Simulation summary

[rev-vdW-DF2] AlSeCl in Pmmn: ΔEf = -1.19 eV per atom
[PBEsol] monoclinic Ni2BiSbAs2 in P21, monoclinic: ΔEf = -0.19 eV per atom
[PBEsol] orthorhombic NiFeCo6 in Cmmm, orthorhombic: ΔEf = 0.02 eV per atom
[r2SCAN+D3(BJ)] tetragonal Cs2SnCl3Br in I4mm, tetragonal: ΔEf = -1.82 eV per atom
[SevenNet-0 (machine-learned potential)] tetragonal MgPd5Al4 in P4/mmm, tetragonal: ΔEf = -0.88 eV per atom
[MACE-MPA-0 (machine-learned potential)] PbSe2 in Fm-3m: ΔEf = 0.08 eV per atom
[HSE06] rhombohedral Ti4C3O in R-3m, rhombohedral: ΔEf = -1.46 eV per atom
[optPBE-vdW] orthorhombic CoPt3 in Cmmm, orthorhombic (remark: doubtful: it includes the strain energy of another functional's geometry): ΔEf = 0.00 eV per atom
[PBEsol] Ir2CoPtSi2 in P3m1: ΔEf = -0.44 eV per atom
[HSE06] cubic Sr2RuBiO6 in Fm-3m, cubic: ΔEf = -1.81 eV per atom
[r²SCAN] monoclinic Zn5HgO6 in C2/m, monoclinic: ΔEf = -1.28 eV per atom
[PET-OMat-S (machine-learned potential)] monoclinic Ag3ZrSe4 in Pc, monoclinic: ΔEf = -0.43 eV per atom
[r²SCAN] CsLaCdS3 in Cmcm: ΔEf = -1.73 eV per atom
[PET-OMat-S (machine-learned potential)] monoclinic Li2CdGeS3Se in Cm, monoclinic: ΔEf = -0.84 eV per atom
[MACE-MPA-0+D3(BJ) (machine-learned potential)] monoclinic C6H9BrN2Se2 in C2/c, monoclinic: ΔEf = -0.09 eV per atom
[r²SCAN] orthorhombic MgHg2Te3 in Cmc21, orthorhombic: ΔEf = -0.47 eV per atom
[PET-OMat-S (machine-learned potential)] rhombohedral BaSrPBr in R3m, rhombohedral: ΔEf = -1.63 eV per atom
[r2SCAN+SOC] hexagonal BaZn2Si in P63/mmc, hexagonal: ΔEf = -0.20 eV per atom
[PBEsol] orthorhombic Y2ScGaN4 in Pmm2, orthorhombic: ΔEf = -1.42 eV per atom
[PET-OMAD-S+D3(BJ) (machine-learned potential)] rhombohedral Cd6HgSe7 in R3m, rhombohedral: ΔEf = -0.43 eV per atom
[r²SCAN] orthorhombic LaMoAl4 in Pmma, orthorhombic: ΔEf = -0.27 eV per atom
[RPA@r2SCAN] trigonal SrCa2As2 in P-3m1, trigonal: ΔEf = -1.32 eV per atom
[OFR2] cubic Zr6PtSn in Pm-3, cubic: ΔEf = -0.50 eV per atom
[r²SCAN] orthorhombic Co2PtSiGe in Amm2, orthorhombic (remark: doubtful: it includes the strain energy of another functional's geometry): ΔEf = -0.16 eV per atom